Ag2CdSiS4(100) surface in I-42m, no. 121, 5.5 Å film by LDA => ionization energy 5.98 eV
CaZr4Zn5(101) surface in P4/mmm, no. 123, 9.9 Å film by LDA (remark: doubtful: it includes the strain energy of another functional's geometry) => surface energy σ 1.81 J/m2